Relaxed structures from a DFT study of atomic Al adsorbed on Al/Ir-terminated IrAl(110) precovered with 7.8 Cl per nm²

They can include metastable forms and reference structures, such as a clean host or a free molecule. Learned potentials proposed many of the starting structures, and made any amorphous part.

A slab (Al33Cl8Ir32), relaxed in rev-vdW-DF2 with the first 32 atoms held:
73
Lattice="10.4141 0 0 -3.4714 9.8185 0 0 0 22.5" pbc="T T F"
Ir 0.868 1.227 6
Al 3.471 1.227 6
Ir 6.075 1.227 6
Al 8.678 1.227 6
Al 0 3.682 6
Ir 2.603 3.682 6
Al 5.207 3.682 6
Ir 7.81 3.682 6
Ir -0.868 6.136 6
Al 1.736 6.136 6
Ir 4.339 6.136 6
Al 6.943 6.136 6
Al -1.736 8.591 6
Ir 0.868 8.591 6
Al 3.471 8.591 6
Ir 6.075 8.591 6
Al 0 0 8.126
Ir 2.603 0 8.126
Al 5.207 0 8.126
Ir 7.81 0 8.126
Ir -0.868 2.455 8.126
Al 1.736 2.455 8.126
Ir 4.339 2.455 8.126
Al 6.943 2.455 8.126
Al -1.736 4.909 8.126
Ir 0.868 4.909 8.126
Al 3.471 4.909 8.126
Ir 6.075 4.909 8.126
Ir -2.603 7.364 8.126
Al 0 7.364 8.126
Ir 2.603 7.364 8.126
Al 5.207 7.364 8.126
Ir 0.862 1.224 10.207
Al 3.456 1.227 10.242
Ir 6.069 1.239 10.231
Al 8.683 1.234 10.223
Al 0.002 3.673 10.247
Ir 2.607 3.679 10.221
Ir -0.873 6.133 10.205
Al 1.73 6.14 10.237
Ir 4.344 6.145 10.214
Ir 0.857 8.597 10.226
Al 3.474 8.598 10.237
Ir 6.101 8.568 10.212
Al 5.202 3.697 10.263
Ir 7.785 3.697 10.262
Al 6.934 6.126 10.278
Al -1.724 8.586 10.257
Ir 7.819 0.035 12.201
Ir -0.73 2.36 12.238
Ir 4.222 2.508 12.229
Ir 0.787 4.976 12.23
Ir 2.682 7.304 12.24
Ir 6.021 4.93 12.347
Ir 7.808 7.319 12.338
Ir -0.77 9.76 12.255
Al 6.942 2.466 12.498
Al -1.729 4.916 12.514
Al 3.434 4.894 12.534
Al -3.423 9.769 12.451
Al 1.764 9.801 12.523
Al 5.2 7.441 12.579
Al -0.04 7.349 12.678
Al 1.74 2.428 12.807
Cl 5.375 1.648 14.341
Cl 8.683 3.221 14.337
Cl 1.819 4.333 14.444
Cl 1.555 7.828 14.433
Cl 1.912 0.758 14.508
Al 7.194 7.04 14.695
Cl 6.057 5.032 14.858
Cl 5.262 8.237 15.003
Cl -1.935 7.199 16.368

A slab (Al33Cl8Ir32), relaxed in rev-vdW-DF2 with the first 32 atoms held:
73
Lattice="10.4141 0 0 -3.4714 9.8185 0 0 0 22.5" pbc="T T F"
Ir 0.868 1.227 6
Al 3.471 1.227 6
Ir 6.075 1.227 6
Al 8.678 1.227 6
Al 0 3.682 6
Ir 2.603 3.682 6
Al 5.207 3.682 6
Ir 7.81 3.682 6
Ir -0.868 6.136 6
Al 1.736 6.136 6
Ir 4.339 6.136 6
Al 6.943 6.136 6
Al -1.736 8.591 6
Ir 0.868 8.591 6
Al 3.471 8.591 6
Ir 6.075 8.591 6
Al 0 0 8.126
Ir 2.603 0 8.126
Al 5.207 0 8.126
Ir 7.81 0 8.126
Ir -0.868 2.455 8.126
Al 1.736 2.455 8.126
Ir 4.339 2.455 8.126
Al 6.943 2.455 8.126
Al -1.736 4.909 8.126
Ir 0.868 4.909 8.126
Al 3.471 4.909 8.126
Ir 6.075 4.909 8.126
Ir -2.603 7.364 8.126
Al 0 7.364 8.126
Ir 2.603 7.364 8.126
Al 5.207 7.364 8.126
Ir 0.87 1.237 10.193
Al 3.445 1.231 10.248
Ir 6.061 1.224 10.227
Al 0.003 3.651 10.243
Ir 2.597 3.687 10.185
Al 5.215 3.676 10.229
Ir 7.809 3.695 10.228
Ir 4.332 6.141 10.185
Al 6.93 6.159 10.248
Al -1.769 8.614 10.241
Al 3.502 8.598 10.244
Ir 6.066 8.585 10.193
Al 8.7 1.212 10.261
Ir -0.85 6.119 10.264
Al 1.742 6.132 10.257
Ir 0.89 8.58 10.263
Ir 2.456 0.101 12.231
Ir 4.408 2.389 12.227
Ir 6.16 4.864 12.227
Ir 7.666 7.468 12.231
Ir -0.742 2.365 12.253
Ir 0.926 4.834 12.309
Al 3.548 4.855 12.285
Ir 2.691 7.333 12.309
Ir 4.464 9.729 12.253
Al -0.055 7.403 12.393
Al 6.994 2.418 12.518
Al -1.691 4.906 12.6
Al 1.752 9.777 12.6
Al 1.731 2.434 13.14
Al 5.224 7.375 13.138
Al 10.412 0.002 13.225
Al 1.831 6.068 14.175
Cl 0.158 9.215 14.349
Cl 6.711 0.668 14.369
Cl 8.549 3.264 14.369
Cl -1.698 6.591 14.35
Cl 3.622 2.83 14.53
Cl 5.475 5.461 14.529
Cl 0.801 1.39 15.071
Cl 5.898 8.601 15.069

A slab (Al33Cl8Ir32), relaxed in rev-vdW-DF2 with the first 32 atoms held:
73
Lattice="10.4141 0 0 -3.4714 9.8185 0 0 0 22.5" pbc="T T F"
Ir 0.868 1.227 6
Al 3.471 1.227 6
Ir 6.075 1.227 6
Al 8.678 1.227 6
Al 0 3.682 6
Ir 2.603 3.682 6
Al 5.207 3.682 6
Ir 7.81 3.682 6
Ir -0.868 6.136 6
Al 1.736 6.136 6
Ir 4.339 6.136 6
Al 6.943 6.136 6
Al -1.736 8.591 6
Ir 0.868 8.591 6
Al 3.471 8.591 6
Ir 6.075 8.591 6
Al 0 0 8.126
Ir 2.603 0 8.126
Al 5.207 0 8.126
Ir 7.81 0 8.126
Ir -0.868 2.455 8.126
Al 1.736 2.455 8.126
Ir 4.339 2.455 8.126
Al 6.943 2.455 8.126
Al -1.736 4.909 8.126
Ir 0.868 4.909 8.126
Al 3.471 4.909 8.126
Ir 6.075 4.909 8.126
Ir -2.603 7.364 8.126
Al 0 7.364 8.126
Ir 2.603 7.364 8.126
Al 5.207 7.364 8.126
Ir 0.862 1.224 10.207
Al 3.455 1.228 10.242
Ir 6.069 1.239 10.231
Al 8.683 1.234 10.222
Al 0.003 3.674 10.248
Ir 2.607 3.68 10.222
Ir -0.873 6.133 10.206
Al 1.73 6.141 10.237
Ir 4.345 6.145 10.214
Ir 0.858 8.597 10.226
Al 3.474 8.599 10.236
Ir 6.102 8.568 10.212
Al 5.202 3.697 10.263
Ir 7.786 3.697 10.261
Al 6.935 6.127 10.278
Al -1.724 8.586 10.258
Ir 7.82 0.035 12.2
Ir -0.73 2.36 12.238
Ir 4.223 2.51 12.229
Ir 0.787 4.977 12.231
Ir 2.683 7.304 12.24
Ir 6.023 4.931 12.347
Ir 7.807 7.322 12.34
Ir -0.769 9.762 12.254
Al 6.943 2.466 12.499
Al -1.729 4.916 12.515
Al 3.434 4.894 12.535
Al -3.423 9.77 12.452
Al 1.764 9.801 12.52
Al 5.201 7.442 12.58
Al -0.04 7.351 12.677
Al 1.74 2.43 12.807
Cl 5.381 1.651 14.339
Cl 8.684 3.215 14.339
Cl 1.818 4.335 14.445
Cl 1.562 7.833 14.431
Cl 1.918 0.764 14.508
Al 7.192 7.045 14.697
Cl 6.062 5.033 14.858
Cl 5.26 8.234 15.011
Cl -1.937 7.204 16.37

A slab (Al32Cl8Ir32), relaxed in rev-vdW-DF2 with the first 32 atoms held:
72
Lattice="10.4141 0 0 -3.4714 9.8185 0 0 0 22.5" pbc="T T F"
Ir 0.868 1.227 6
Al 3.471 1.227 6
Ir 6.075 1.227 6
Al 8.678 1.227 6
Al 0 3.682 6
Ir 2.603 3.682 6
Al 5.207 3.682 6
Ir 7.81 3.682 6
Ir -0.868 6.136 6
Al 1.736 6.136 6
Ir 4.339 6.136 6
Al 6.943 6.136 6
Al -1.736 8.591 6
Ir 0.868 8.591 6
Al 3.471 8.591 6
Ir 6.075 8.591 6
Al 0 0 8.126
Ir 2.603 0 8.126
Al 5.207 0 8.126
Ir 7.81 0 8.126
Ir -0.868 2.455 8.126
Al 1.736 2.455 8.126
Ir 4.339 2.455 8.126
Al 6.943 2.455 8.126
Al -1.736 4.909 8.126
Ir 0.868 4.909 8.126
Al 3.471 4.909 8.126
Ir 6.075 4.909 8.126
Ir -2.603 7.364 8.126
Al 0 7.364 8.126
Ir 2.603 7.364 8.126
Al 5.207 7.364 8.126
Ir 0.872 1.221 10.201
Ir 6.069 1.224 10.206
Ir 2.619 3.685 10.196
Al 5.216 3.666 10.242
Ir 7.826 3.68 10.241
Ir -0.854 6.133 10.229
Al 1.724 6.116 10.24
Ir 4.37 6.117 10.228
Al 6.967 6.145 10.238
Ir 0.847 8.605 10.239
Al 3.463 8.594 10.221
Ir 6.071 8.588 10.209
Al 3.462 1.25 10.259
Al 8.688 1.216 10.25
Al 0.034 3.663 10.27
Al -1.742 8.597 10.255
Ir 2.504 0.113 12.235
Ir -0.743 2.343 12.243
Ir 6.19 4.857 12.221
Ir 2.568 7.366 12.165
Ir 4.438 9.704 12.243
Ir 4.479 2.37 12.26
Ir 1.042 4.753 12.29
Ir -2.461 7.285 12.25
Al 3.514 4.838 12.432
Al 5.255 7.347 12.419
Al 7.002 2.373 12.457
Al -1.623 4.881 12.504
Al 0.054 7.332 12.684
Al 1.762 9.769 12.692
Al 6.961 9.758 12.715
Al 1.752 2.419 13.311
Cl 4.917 5.808 14.239
Cl 8.302 3.215 14.3
Cl 0.055 9.143 14.391
Cl 6.828 0.15 14.469
Cl 0.213 5.687 14.451
Cl 7.188 8.196 14.461
Cl 3.788 2.796 14.56
Cl 0.783 1.859 15.218
